Relaxed structures from a DFT study of interstitial O at the (11-21)[1-100] symmetric tilt grain boundary in hcp Ti; one O atom per 0.25 nm² of boundary, pulled along its normal at 0 K with the lateral lattice held, 36-site bicrystal 5.1 Å across at its narrowest with boundaries 13 Å apart

They can include metastable forms, forms that only their symmetry keeps from distorting, and reference structures, such as a clean host or a free molecule. Many lattices were held, and may come from another functional. Learned potentials proposed many of the starting structures, and made any amorphous part.

A periodic cell (2 O and 36 Ti atoms), relaxed in r2SCAN with the lattice held, which leaves a compressive stress of 0.9 GPa along z:
38
Lattice="5.0914 0 0 2.5457 4.8714 0 0 0 25.128" pbc="T T T"
Ti 2.461 0.5 0.361
Ti 3.728 3.038 0.981
Ti 5.283 0.923 1.828
Ti 6.073 3.68 2.458
Ti 2.704 1.518 3.174
Ti 3.626 4.11 3.875
Ti 5.265 1.884 4.545
Ti 6.162 4.518 5.215
Ti 2.762 2.305 5.953
Ti 1.044 0.123 6.623
Ti 5.283 2.783 7.362
Ti 3.634 0.546 8.033
Ti 2.729 3.194 8.702
Ti 1.105 0.914 9.402
Ti 5.373 3.621 10.119
Ti 3.614 1.509 10.748
Ti 2.629 4.269 11.595
Ti 1.349 1.938 12.22
Ti 5.154 4.35 12.818
Ti 3.999 1.701 13.511
Ti 2.352 3.919 14.352
Ti 1.561 1.134 14.918
O 3.211 2.313 15.334
Ti 4.896 3.446 15.752
Ti 4.063 0.724 16.361
Ti 2.349 2.989 17.111
Ti 1.473 0.282 17.791
Ti 4.885 2.57 18.552
Ti 6.566 4.744 19.153
Ti 2.34 2.16 19.914
Ti 4.01 4.325 20.594
Ti 4.84 1.718 21.345
Ti 6.554 3.867 21.952
O 0.601 0.129 22.371
Ti 2.25 1.308 22.789
Ti 4.005 3.394 23.353
Ti 4.9 0.74 24.192
Ti 6.294 2.961 24.886

A periodic cell (2 O and 36 Ti atoms), relaxed in r2SCAN with the lattice held, which leaves a tensile stress of 4.5 GPa along z:
38
Lattice="5.0914 0 0 2.5457 4.8714 0 0 0 25.8819" pbc="T T T"
Ti 2.467 0.496 0.363
Ti 3.727 3.031 0.993
Ti 5.29 0.902 1.866
Ti 6.043 3.67 2.533
Ti 2.723 1.515 3.265
Ti 3.603 4.109 4.004
Ti 5.284 1.88 4.677
Ti 6.14 4.513 5.369
Ti 2.786 2.298 6.131
Ti 1.022 0.125 6.825
Ti 5.305 2.781 7.586
Ti 3.616 0.544 8.279
Ti 2.752 3.187 8.952
Ti 1.087 0.909 9.689
Ti 5.404 3.624 10.423
Ti 3.608 1.522 11.088
Ti 2.631 4.269 11.96
Ti 1.344 1.934 12.595
Ti 5.152 4.349 13.188
Ti 3.999 1.701 13.948
Ti 2.317 3.908 14.794
Ti 1.567 1.119 15.355
O 3.207 2.312 15.799
Ti 4.876 3.463 16.244
Ti 4.097 0.736 16.845
Ti 2.317 2.98 17.596
Ti 1.487 0.276 18.347
Ti 4.855 2.57 19.125
Ti 6.598 4.74 19.71
Ti 2.327 2.162 20.487
Ti 4.044 4.33 21.24
Ti 4.807 1.702 21.991
Ti 6.576 3.845 22.59
O 0.607 0.124 23.037
Ti 2.246 1.318 23.482
Ti 4.044 3.401 24.041
Ti 4.901 0.734 24.887
Ti 6.298 2.954 25.648

A periodic cell (2 O and 36 Ti atoms), relaxed in r2SCAN with the lattice held, which leaves a tensile stress of 8.9 GPa along z:
38
Lattice="5.0914 0 0 2.5457 4.8714 0 0 0 26.6357" pbc="T T T"
Ti 2.469 0.469 0.355
Ti 3.728 2.997 0.997
Ti 5.308 0.859 1.896
Ti 6.001 3.654 2.6
Ti 2.749 1.519 3.357
Ti 3.585 4.116 4.14
Ti 5.304 1.882 4.804
Ti 6.126 4.512 5.517
Ti 2.817 2.296 6.305
Ti 0.998 0.143 7.023
Ti 5.324 2.795 7.814
Ti 3.602 0.554 8.522
Ti 2.775 3.192 9.187
Ti 1.065 0.917 9.971
Ti 5.454 3.657 10.729
Ti 3.598 1.581 11.43
Ti 2.636 4.316 12.332
Ti 1.348 1.973 12.973
Ti 5.157 4.382 13.56
Ti 4.015 1.732 14.388
Ti 2.287 3.918 15.239
Ti 1.58 1.126 15.791
O 3.207 2.332 16.263
Ti 4.863 3.495 16.736
Ti 4.135 0.763 17.325
Ti 2.296 2.987 18.079
Ti 1.502 0.286 18.898
Ti 4.828 2.579 19.696
Ti 6.626 4.739 20.266
Ti 2.315 2.161 21.064
Ti 4.068 4.331 21.883
Ti 4.775 1.684 22.638
Ti 6.593 3.821 23.227
O 0.611 0.114 23.699
Ti 2.238 1.319 24.172
Ti 4.076 3.399 24.724
Ti 4.893 0.714 25.574
Ti 6.3 2.934 26.402

A periodic cell (2 O and 36 Ti atoms), relaxed in r2SCAN with the lattice held, which leaves a tensile stress of 12.1 GPa along z:
38
Lattice="5.0914 0 0 2.5457 4.8714 0 0 0 27.3895" pbc="T T T"
Ti 2.47 0.401 0.345
Ti 3.73 2.905 0.975
Ti 5.309 0.753 1.894
Ti 5.925 3.586 2.658
Ti 2.802 1.51 3.438
Ti 3.562 4.132 4.269
Ti 5.319 1.892 4.964
Ti 6.101 4.521 5.658
Ti 2.831 2.303 6.467
Ti 0.983 0.149 7.234
Ti 5.352 2.804 8.041
Ti 3.588 0.563 8.738
Ti 2.799 3.194 9.433
Ti 1.015 0.944 10.26
Ti 5.524 3.735 11.04
Ti 3.603 1.691 11.804
Ti 2.635 4.409 12.72
Ti 1.348 2.041 13.349
Ti 5.154 4.422 13.949
Ti 4.053 1.759 14.852
Ti 2.266 3.928 15.694
Ti 1.596 1.138 16.232
O 3.211 2.353 16.736
Ti 4.854 3.531 17.232
Ti 4.174 0.791 17.806
Ti 2.283 2.991 18.569
Ti 1.52 0.292 19.449
Ti 4.808 2.578 20.261
Ti 6.651 4.733 20.828
Ti 2.302 2.147 21.64
Ti 4.085 4.319 22.519
Ti 4.74 1.649 23.283
Ti 6.605 3.78 23.856
O 0.611 0.087 24.352
Ti 2.226 1.302 24.856
Ti 4.102 3.383 25.394
Ti 4.863 0.68 26.238
Ti 6.303 2.89 27.14

A periodic cell (2 O and 36 Ti atoms), relaxed in r2SCAN with the lattice held, which leaves a tensile stress of 14.6 GPa along z:
38
Lattice="5.0914 0 0 2.5457 4.8714 0 0 0 28.1434" pbc="T T T"
Ti 2.475 0.267 0.563
Ti 3.778 2.668 0.834
Ti 5.061 0.394 1.708
Ti 5.822 3.211 2.758
Ti 2.994 1.306 3.408
Ti 3.501 4.131 4.23
Ti 5.293 1.805 5.302
Ti 5.935 4.518 5.802
Ti 2.767 2.36 6.508
Ti 1.059 0.082 7.572
Ti 5.522 2.791 8.279
Ti 3.625 0.63 8.774
Ti 2.869 3.173 9.844
Ti 0.832 1.128 10.667
Ti 5.643 4.097 11.317
Ti 3.856 2.043 12.364
Ti 2.595 4.641 13.239
Ti 1.351 2.172 13.511
Ti 5.144 4.46 14.307
Ti 4.213 1.782 15.36
Ti 2.212 3.868 16.141
Ti 1.63 1.09 16.676
O 3.223 2.334 17.207
Ti 4.853 3.516 17.76
Ti 4.225 0.778 18.273
Ti 2.298 2.979 19.063
Ti 1.535 0.301 19.98
Ti 4.788 2.59 20.832
Ti 6.679 4.726 21.382
Ti 2.294 2.143 22.231
Ti 4.076 4.339 23.152
Ti 4.694 1.668 23.941
Ti 6.613 3.802 24.45
O 0.606 0.112 25.008
Ti 2.197 1.357 25.538
Ti 4.165 3.45 26.074
Ti 4.702 0.659 26.854
Ti 6.322 2.852 27.911

A periodic cell (2 O and 36 Ti atoms), relaxed in r2SCAN with the lattice held, which leaves a tensile stress of 16.2 GPa along z:
38
Lattice="5.0914 0 0 2.5457 4.8714 0 0 0 28.8972" pbc="T T T"
Ti 2.478 0.149 0.499
Ti 3.786 2.543 0.806
Ti 5.079 0.252 1.721
Ti 5.806 3.086 2.724
Ti 3.014 1.179 3.407
Ti 3.462 3.991 4.356
Ti 5.352 1.779 5.321
Ti 5.985 4.496 5.972
Ti 2.808 2.322 6.772
Ti 1.009 0.111 7.669
Ti 5.472 2.811 8.472
Ti 3.557 0.659 9.123
Ti 2.905 3.321 10.089
Ti 0.811 1.261 11.037
Ti 5.654 4.226 11.722
Ti 3.838 2.189 12.723
Ti 2.585 4.769 13.636
Ti 1.347 2.291 13.942
Ti 5.122 4.575 14.72
Ti 4.198 1.909 15.807
Ti 2.183 3.977 16.59
Ti 1.622 1.198 17.126
O 3.207 2.44 17.668
Ti 4.832 3.624 18.224
Ti 4.223 0.891 18.743
Ti 2.276 3.068 19.533
Ti 1.565 0.378 20.501
Ti 4.743 2.605 21.346
Ti 6.721 4.71 21.992
Ti 2.264 2.067 22.841
Ti 4.1 4.247 23.805
Ti 4.699 1.553 24.596
Ti 6.634 3.69 25.118
O 0.622 0.003 25.671
Ti 2.207 1.244 26.214
Ti 4.191 3.338 26.749
Ti 4.723 0.534 27.534
Ti 6.342 2.736 28.619

A periodic cell (2 O and 36 Ti atoms), relaxed in r2SCAN with the lattice held, which leaves a tensile stress of 17.5 GPa along z:
38
Lattice="5.0914 0 0 2.5457 4.8714 0 0 0 29.6511" pbc="T T T"
Ti 2.461 0.021 0.423
Ti 3.797 2.409 0.811
Ti 5.102 0.103 1.746
Ti 5.806 2.954 2.73
Ti 3.059 1.043 3.443
Ti 3.426 3.862 4.462
Ti 5.396 1.722 5.415
Ti 5.986 4.459 6.135
Ti 2.84 2.302 6.966
Ti 0.995 0.118 7.85
Ti 5.493 2.836 8.687
Ti 3.528 0.707 9.407
Ti 2.957 3.443 10.361
Ti 0.78 1.39 11.383
Ti 5.663 4.346 12.091
Ti 3.818 2.329 13.075
Ti 0.031 0.025 14.014
Ti 1.369 2.414 14.408
Ti 5.094 4.686 15.143
Ti 4.19 2.037 16.265
Ti 2.169 4.09 17.047
Ti 1.621 1.315 17.586
O 3.199 2.553 18.139
Ti 4.818 3.742 18.687
Ti 4.227 1.01 19.214
Ti 2.256 3.163 20.012
Ti 1.601 0.458 21.025
Ti 4.699 2.616 21.874
Ti 6.766 4.692 22.606
Ti 2.226 1.981 23.453
Ti 4.115 4.147 24.464
Ti 4.69 1.429 25.263
Ti 6.645 3.567 25.789
O 3.172 4.756 26.339
Ti 2.205 1.123 26.892
Ti 4.202 3.219 27.431
Ti 4.726 0.4 28.211
Ti 6.368 2.619 29.333

A periodic cell (2 O and 36 Ti atoms), relaxed in r2SCAN with the lattice held, which leaves a tensile stress of 16.3 GPa along z:
38
Lattice="5.0914 0 0 2.5457 4.8714 0 0 0 30.4049" pbc="T T T"
Ti 2.294 0.058 0.045
Ti 3.982 2.269 0.615
Ti 7.501 4.666 1.568
Ti 5.719 2.755 2.829
Ti 3.368 1.008 3.576
Ti 2.879 3.749 4.512
Ti 5.502 1.842 5.564
Ti 6.058 4.614 6.436
Ti 2.811 2.35 7.247
Ti 1.021 0.077 7.941
Ti 5.413 2.685 8.755
Ti 3.421 0.588 9.629
Ti 3.502 3.555 10.683
Ti 5.548 1.428 11.618
Ti 5.755 4.547 12.362
Ti 3.969 2.646 13.634
Ti 4.933 0.168 14.588
Ti 1.532 2.378 15.157
Ti 4.928 4.626 15.916
Ti 4.116 1.955 16.878
Ti 2.188 4.104 17.67
Ti 1.577 1.347 18.252
O 3.183 2.55 18.762
Ti 4.804 3.742 19.264
Ti 4.182 1.005 19.846
Ti 2.241 3.174 20.624
Ti 1.594 0.448 21.602
Ti 4.714 2.618 22.441
Ti 6.751 4.703 23.165
Ti 2.233 1.999 23.998
Ti 4.131 4.145 24.982
Ti 4.734 1.439 25.759
Ti 6.66 3.573 26.337
O 3.189 4.765 26.843
Ti 2.248 1.097 27.354
Ti 4.187 3.211 27.934
Ti 4.8 0.485 28.725
Ti 1.445 2.684 29.694

A periodic cell (2 O and 36 Ti atoms), relaxed in r2SCAN with the lattice held, which leaves a tensile stress of 17.3 GPa along z:
38
Lattice="5.0914 0 0 2.5457 4.8714 0 0 0 31.1588" pbc="T T T"
Ti 4.041 2.176 0.544
Ti 2.359 4.515 1.559
Ti 5.691 2.629 2.917
Ti 3.398 0.91 3.688
Ti 2.821 3.662 4.588
Ti 5.517 1.777 5.672
Ti 6.037 4.574 6.588
Ti 2.819 2.349 7.391
Ti 1.005 0.093 8.175
Ti 5.425 2.74 8.978
Ti 3.396 0.67 9.899
Ti 3.558 3.656 10.987
Ti 5.526 1.541 11.875
Ti 5.78 4.698 12.655
Ti 4.036 2.807 14.023
Ti 4.886 0.267 15.039
Ti 1.609 2.443 15.633
Ti 4.907 4.651 16.396
Ti 4.129 1.987 17.385
Ti 2.184 4.135 18.173
Ti 1.589 1.381 18.754
O 3.191 2.584 19.273
Ti 4.807 3.78 19.777
Ti 4.196 1.043 20.364
Ti 2.242 3.201 21.143
Ti 1.621 0.474 22.15
Ti 4.7 2.616 23
Ti 6.784 4.688 23.751
Ti 2.227 1.96 24.598
Ti 4.145 4.107 25.603
Ti 4.741 1.396 26.383
Ti 6.674 3.532 26.966
O 3.199 4.726 27.473
Ti 2.254 1.058 27.992
Ti 4.205 3.175 28.572
Ti 4.806 0.449 29.361
Ti 1.479 2.657 30.349
Ti 4.785 4.866 31.109

A periodic cell (2 O and 36 Ti atoms), relaxed in r2SCAN with the lattice held, which leaves a tensile stress of 17.8 GPa along z:
38
Lattice="5.0914 0 0 2.5457 4.8714 0 0 0 31.9126" pbc="T T T"
Ti 4.083 2.07 0.425
Ti 2.288 4.331 1.564
Ti 5.691 2.373 2.967
Ti 3.382 0.709 3.833
Ti 2.762 3.488 4.652
Ti 5.64 1.562 5.715
Ti 6.024 4.457 6.723
Ti 2.873 2.314 7.542
Ti 0.984 0.116 8.428
Ti 5.467 2.844 9.249
Ti 3.307 0.864 10.253
Ti 3.635 3.814 11.314
Ti 5.557 1.72 12.14
Ti 3.253 0.05 13
Ti 4.1 2.973 14.404
Ti 4.85 0.367 15.549
Ti 1.709 2.501 16.133
Ti 4.89 4.65 16.883
Ti 4.13 2.019 17.932
Ti 2.176 4.163 18.696
Ti 1.587 1.417 19.256
O 3.189 2.616 19.806
Ti 4.798 3.821 20.31
Ti 4.204 1.077 20.897
Ti 2.234 3.222 21.676
Ti 1.621 0.5 22.702
Ti 4.691 2.631 23.551
Ti 6.791 4.702 24.319
Ti 2.212 1.955 25.168
Ti 4.152 4.1 26.202
Ti 4.724 1.37 26.981
Ti 6.678 3.497 27.566
O 3.195 4.703 28.071
Ti 2.25 1.032 28.622
Ti 4.211 3.159 29.182
Ti 4.797 0.426 29.945
Ti 1.499 2.664 31
Ti 4.674 4.81 31.748

A periodic cell (2 O and 36 Ti atoms), relaxed in r2SCAN with the lattice held, which leaves a tensile stress of 18.0 GPa along z:
38
Lattice="5.0914 0 0 2.5457 4.8714 0 0 0 32.6664" pbc="T T T"
Ti 4.129 2.061 0.186
Ti 7.256 4.175 1.519
Ti 5.609 2.21 3.052
Ti 3.289 0.526 3.99
Ti 2.703 3.349 4.711
Ti 0.79 1.288 5.793
Ti 5.92 4.325 6.793
Ti 2.86 2.288 7.667
Ti 0.966 0.17 8.649
Ti 5.552 3.009 9.525
Ti 3.034 1.172 10.52
Ti 3.672 3.98 11.603
Ti 5.631 1.93 12.315
Ti 3.327 0.229 13.248
Ti 4.221 3.166 14.825
Ti 4.785 0.369 16.182
Ti 1.826 2.452 16.661
Ti 4.871 4.545 17.455
Ti 4.108 1.971 18.541
Ti 2.174 4.136 19.25
Ti 1.559 1.417 19.793
O 3.176 2.597 20.389
Ti 4.775 3.828 20.867
Ti 4.213 1.063 21.474
Ti 2.206 3.184 22.243
Ti 1.613 0.457 23.295
Ti 4.708 2.599 24.141
Ti 6.769 4.694 24.891
Ti 2.229 1.967 25.731
Ti 4.171 4.116 26.779
Ti 4.715 1.369 27.55
Ti 6.696 3.478 28.15
O 3.204 4.706 28.637
Ti 2.271 1.019 29.228
Ti 4.208 3.166 29.769
Ti 4.814 0.456 30.487
Ti 1.506 2.748 31.572
Ti 4.563 4.849 32.36

A periodic cell (2 O and 36 Ti atoms), relaxed in PBEsol with the lattice held, which leaves a compressive stress of 1.3 GPa along z:
38
Lattice="5.0243 0 0 2.5122 4.8072 0 0 0 24.7968" pbc="T T T"
Ti 2.441 0.511 0.375
Ti 3.68 3.018 0.98
Ti 5.203 0.917 1.806
Ti 6.009 3.623 2.434
Ti 2.677 1.487 3.135
Ti 3.585 4.053 3.817
Ti 5.198 1.857 4.49
Ti 6.087 4.459 5.142
Ti 2.725 2.279 5.867
Ti 1.043 0.116 6.529
Ti 5.218 2.743 7.254
Ti 3.595 0.537 7.907
Ti 2.696 3.15 8.578
Ti 1.092 0.909 9.262
Ti 5.296 3.58 9.963
Ti 3.588 1.479 10.589
Ti 2.601 4.186 11.416
Ti 1.328 1.888 12.023
Ti 5.073 4.268 12.633
Ti 3.957 1.658 13.322
Ti 2.316 3.852 14.142
Ti 1.533 1.111 14.711
O 3.167 2.271 15.117
Ti 4.833 3.39 15.53
Ti 4.017 0.707 16.14
Ti 2.317 2.937 16.88
Ti 1.461 0.274 17.553
Ti 4.822 2.526 18.296
Ti 6.483 4.683 18.896
Ti 2.307 2.126 19.639
Ti 3.964 4.271 20.312
Ti 4.775 1.693 21.053
Ti 6.472 3.817 21.662
O 0.601 0.13 22.075
Ti 2.235 1.29 22.482
Ti 3.966 3.356 23.05
Ti 4.834 0.743 23.87
Ti 6.232 2.939 24.56

A periodic cell (2 O and 36 Ti atoms), relaxed in PBEsol with the lattice held, which leaves a tensile stress of 4.0 GPa along z:
38
Lattice="5.0243 0 0 2.5122 4.8072 0 0 0 25.5407" pbc="T T T"
Ti 2.443 0.514 0.381
Ti 3.677 3.017 0.991
Ti 5.201 0.9 1.839
Ti 5.971 3.615 2.513
Ti 2.69 1.494 3.22
Ti 3.557 4.062 3.946
Ti 5.209 1.861 4.624
Ti 6.055 4.466 5.295
Ti 2.736 2.281 6.039
Ti 1.015 0.124 6.732
Ti 5.231 2.745 7.475
Ti 3.568 0.544 8.145
Ti 2.707 3.15 8.824
Ti 1.062 0.913 9.549
Ti 5.318 3.6 10.255
Ti 3.582 1.506 10.93
Ti 2.587 4.195 11.777
Ti 1.31 1.887 12.383
Ti 5.059 4.267 12.994
Ti 3.953 1.651 13.758
Ti 2.268 3.834 14.578
Ti 1.529 1.093 15.14
O 3.152 2.267 15.577
Ti 4.802 3.406 16.015
Ti 4.043 0.718 16.617
Ti 2.275 2.926 17.357
Ti 1.465 0.267 18.105
Ti 4.785 2.527 18.864
Ti 6.505 4.681 19.444
Ti 2.288 2.134 20.204
Ti 3.991 4.281 20.951
Ti 4.735 1.682 21.691
Ti 6.487 3.801 22.294
O 0.602 0.132 22.732
Ti 2.225 1.307 23.168
Ti 3.998 3.371 23.73
Ti 4.828 0.746 24.553
Ti 6.231 2.94 25.315

A periodic cell (2 O and 36 Ti atoms), relaxed in PBEsol with the lattice held, which leaves a tensile stress of 8.1 GPa along z:
38
Lattice="5.0243 0 0 2.5122 4.8072 0 0 0 26.2846" pbc="T T T"
Ti 2.451 0.467 0.387
Ti 3.686 2.955 0.993
Ti 5.209 0.822 1.863
Ti 5.923 3.566 2.591
Ti 2.723 1.475 3.306
Ti 3.538 4.053 4.083
Ti 5.227 1.844 4.761
Ti 6.033 4.45 5.445
Ti 2.764 2.264 6.206
Ti 0.988 0.124 6.937
Ti 5.254 2.744 7.7
Ti 3.547 0.543 8.382
Ti 2.726 3.142 9.061
Ti 1.029 0.912 9.839
Ti 5.367 3.63 10.556
Ti 3.568 1.565 11.28
Ti 2.582 4.241 12.15
Ti 1.305 1.923 12.759
Ti 5.054 4.293 13.362
Ti 3.966 1.672 14.198
Ti 2.235 3.836 15.021
Ti 1.539 1.092 15.572
O 3.15 2.279 16.04
Ti 4.787 3.434 16.501
Ti 4.078 0.739 17.093
Ti 2.251 2.925 17.838
Ti 1.477 0.269 18.653
Ti 4.76 2.53 19.431
Ti 6.531 4.678 19.996
Ti 2.275 2.132 20.774
Ti 4.017 4.281 21.59
Ti 4.701 1.659 22.335
Ti 6.506 3.771 22.927
O 0.607 0.119 23.388
Ti 2.217 1.307 23.856
Ti 4.037 3.369 24.407
Ti 4.813 0.724 25.23
Ti 6.239 2.907 26.069

A periodic cell (2 O and 36 Ti atoms), relaxed in PBEsol with the lattice held, which leaves a tensile stress of 11.1 GPa along z:
38
Lattice="5.0243 0 0 2.5122 4.8072 0 0 0 27.0285" pbc="T T T"
Ti 2.438 0.349 0.52
Ti 3.716 2.737 0.885
Ti 5.028 0.509 1.74
Ti 5.8 3.286 2.671
Ti 2.861 1.355 3.329
Ti 3.493 4.075 4.116
Ti 5.215 1.813 5.027
Ti 5.933 4.451 5.566
Ti 2.733 2.303 6.295
Ti 1.025 0.083 7.21
Ti 5.359 2.739 7.939
Ti 3.566 0.57 8.474
Ti 2.776 3.111 9.388
Ti 0.884 1.029 10.18
Ti 5.501 3.917 10.837
Ti 3.756 1.889 11.774
Ti 2.549 4.465 12.634
Ti 1.317 2.042 12.979
Ti 5.042 4.319 13.717
Ti 4.082 1.675 14.695
Ti 2.177 3.776 15.474
Ti 1.56 1.044 15.993
O 3.151 2.254 16.514
Ti 4.77 3.426 17.023
Ti 4.127 0.723 17.563
Ti 2.242 2.889 18.328
Ti 1.48 0.257 19.201
Ti 4.734 2.523 19.999
Ti 6.541 4.664 20.539
Ti 2.259 2.126 21.348
Ti 4.016 4.294 22.211
Ti 4.648 1.658 22.974
Ti 6.511 3.762 23.527
O 0.595 0.127 24.025
Ti 2.191 1.333 24.54
Ti 4.075 3.41 25.068
Ti 4.698 0.717 25.845
Ti 6.248 2.875 26.814

A periodic cell (2 O and 36 Ti atoms), relaxed in PBEsol with the lattice held, which leaves a tensile stress of 13.7 GPa along z:
38
Lattice="5.0243 0 0 2.5122 4.8072 0 0 0 27.7724" pbc="T T T"
Ti 2.44 0.258 0.494
Ti 3.719 2.647 0.869
Ti 5.037 0.41 1.741
Ti 5.783 3.196 2.704
Ti 2.891 1.257 3.364
Ti 3.467 3.997 4.198
Ti 5.242 1.758 5.129
Ti 5.9 4.425 5.716
Ti 2.762 2.294 6.469
Ti 0.997 0.103 7.407
Ti 5.393 2.777 8.158
Ti 3.542 0.635 8.742
Ti 2.803 3.2 9.678
Ti 0.863 1.136 10.511
Ti 5.514 4.009 11.169
Ti 3.751 1.987 12.139
Ti 2.549 4.556 13.012
Ti 1.319 2.135 13.372
Ti 5.036 4.402 14.106
Ti 4.095 1.762 15.137
Ti 2.157 3.836 15.916
Ti 1.57 1.104 16.438
O 3.151 2.317 16.974
Ti 4.761 3.495 17.492
Ti 4.151 0.789 18.032
Ti 2.229 2.932 18.804
Ti 1.507 0.289 19.729
Ti 4.714 2.531 20.535
Ti 6.571 4.656 21.116
Ti 2.244 2.093 21.929
Ti 4.036 4.253 22.846
Ti 4.631 1.592 23.617
Ti 6.528 3.694 24.166
O 0.603 0.064 24.676
Ti 2.187 1.275 25.208
Ti 4.103 3.352 25.735
Ti 4.69 0.628 26.514
Ti 6.259 2.794 27.537

A periodic cell (2 O and 36 Ti atoms), relaxed in PBEsol with the lattice held, which leaves a tensile stress of 15.6 GPa along z:
38
Lattice="5.0243 0 0 2.5122 4.8072 0 0 0 28.5163" pbc="T T T"
Ti 2.439 0.153 0.437
Ti 3.728 2.541 0.873
Ti 5.062 0.296 1.76
Ti 5.782 3.09 2.723
Ti 2.92 1.141 3.407
Ti 3.449 3.886 4.296
Ti 5.281 1.695 5.209
Ti 5.899 4.385 5.868
Ti 2.805 2.268 6.666
Ti 0.961 0.129 7.58
Ti 5.396 2.816 8.376
Ti 3.507 0.694 9.033
Ti 2.824 3.308 9.944
Ti 0.841 1.246 10.834
Ti 5.515 4.103 11.519
Ti 3.722 2.091 12.479
Ti 2.543 4.652 13.37
Ti 1.319 2.232 13.802
Ti 5.011 4.492 14.512
Ti 4.09 1.857 15.579
Ti 2.141 3.916 16.357
Ti 1.568 1.186 16.891
O 3.144 2.398 17.432
Ti 4.749 3.579 17.948
Ti 4.157 0.874 18.497
Ti 2.212 2.997 19.274
Ti 1.534 0.339 20.242
Ti 4.687 2.54 21.054
Ti 6.602 4.646 21.7
Ti 2.218 2.04 22.511
Ti 4.055 4.189 23.48
Ti 4.623 1.505 24.256
Ti 6.543 3.609 24.806
O 3.124 4.789 25.322
Ti 2.188 1.194 25.862
Ti 4.128 3.272 26.396
Ti 4.692 0.524 27.176
Ti 6.284 2.697 28.244

A periodic cell (2 O and 36 Ti atoms), relaxed in PBEsol with the lattice held, which leaves a tensile stress of 17.1 GPa along z:
38
Lattice="5.0243 0 0 2.5122 4.8072 0 0 0 29.2602" pbc="T T T"
Ti 2.415 0.056 0.35
Ti 3.723 2.442 0.913
Ti 5.095 0.2 1.807
Ti 5.781 2.994 2.745
Ti 2.938 1.032 3.481
Ti 3.42 3.783 4.408
Ti 5.311 1.641 5.304
Ti 5.897 4.346 6.027
Ti 2.832 2.246 6.858
Ti 0.928 0.144 7.756
Ti 5.395 2.848 8.587
Ti 3.473 0.745 9.306
Ti 2.85 3.408 10.202
Ti 0.818 1.353 11.134
Ti 5.516 4.202 11.868
Ti 3.691 2.192 12.805
Ti 2.542 4.754 13.703
Ti 1.344 2.329 14.255
Ti 4.975 4.576 14.936
Ti 4.088 1.953 16.033
Ti 2.131 4 16.814
Ti 1.57 1.276 17.354
O 3.142 2.483 17.9
Ti 4.739 3.668 18.416
Ti 4.165 0.963 18.968
Ti 2.196 3.066 19.753
Ti 1.562 0.393 20.764
Ti 4.659 2.545 21.577
Ti 6.626 4.633 22.288
Ti 2.191 1.98 23.106
Ti 4.07 4.114 24.113
Ti 4.613 1.409 24.897
Ti 6.55 3.511 25.454
O 3.123 4.697 25.967
Ti 2.185 1.095 26.512
Ti 4.131 3.18 27.054
Ti 4.694 0.427 27.836
Ti 6.315 2.613 28.931

A periodic cell (2 O and 36 Ti atoms), relaxed in PBEsol with the lattice held, which leaves a tensile stress of 18.2 GPa along z:
38
Lattice="5.0243 0 0 2.5122 4.8072 0 0 0 30.0041" pbc="T T T"
Ti 4.883 4.738 0.271
Ti 3.734 2.292 0.946
Ti 0.094 0.054 1.838
Ti 5.78 2.861 2.759
Ti 2.985 0.903 3.573
Ti 3.39 3.678 4.514
Ti 5.335 1.579 5.407
Ti 5.895 4.299 6.191
Ti 2.864 2.224 7.04
Ti 0.897 0.152 7.943
Ti 5.399 2.881 8.799
Ti 3.447 0.794 9.576
Ti 2.877 3.5 10.468
Ti 0.773 1.464 11.418
Ti 5.52 4.317 12.221
Ti 3.663 2.322 13.146
Ti 5.039 0.082 14.049
Ti 1.386 2.44 14.715
Ti 4.913 4.644 15.371
Ti 4.097 2.025 16.512
Ti 7.139 4.062 17.301
Ti 1.57 1.342 17.844
O 3.139 2.549 18.387
Ti 4.73 3.737 18.908
Ti 4.167 1.03 19.461
Ti 2.179 3.116 20.254
Ti 1.578 0.432 21.298
Ti 4.638 2.553 22.121
Ti 6.638 4.627 22.867
Ti 2.163 1.944 23.692
Ti 4.073 4.067 24.732
Ti 4.602 1.35 25.527
Ti 6.548 3.451 26.082
O 3.117 4.637 26.6
Ti 2.174 1.036 27.138
Ti 4.14 3.125 27.688
Ti 4.67 0.355 28.474
Ti 1.354 2.537 29.613

A periodic cell (2 O and 36 Ti atoms), relaxed in PBEsol with the lattice held, which leaves a tensile stress of 18.3 GPa along z:
38
Lattice="5.0243 0 0 2.5122 4.8072 0 0 0 30.748" pbc="T T T"
Ti 4.616 4.627 0.015
Ti 3.812 2.026 0.746
Ti 2.575 4.526 1.837
Ti 5.59 2.704 2.819
Ti 3.259 0.848 3.626
Ti 3.291 3.61 4.714
Ti 5.332 1.604 5.576
Ti 5.898 4.321 6.383
Ti 2.862 2.234 7.273
Ti 0.873 0.167 8.125
Ti 5.393 2.896 9.028
Ti 3.439 0.811 9.821
Ti 2.937 3.586 10.688
Ti 5.563 1.532 11.764
Ti 5.66 4.497 12.549
Ti 3.718 2.632 13.538
Ti 4.963 0.31 14.606
Ti 1.619 2.523 15.296
Ti 4.858 4.599 15.812
Ti 4.136 2.052 17.073
Ti 7.119 4.051 17.843
Ti 1.603 1.32 18.33
O 3.148 2.546 18.927
Ti 4.728 3.744 19.47
Ti 4.19 1.023 19.986
Ti 2.18 3.097 20.788
Ti 1.579 0.421 21.852
Ti 4.644 2.543 22.667
Ti 6.642 4.619 23.42
Ti 2.168 1.934 24.226
Ti 4.079 4.071 25.296
Ti 4.578 1.336 26.1
Ti 6.557 3.421 26.609
O 3.109 4.62 27.156
Ti 2.138 1.043 27.761
Ti 4.165 3.117 28.237
Ti 4.631 0.303 29.007
Ti 1.415 2.578 30.298
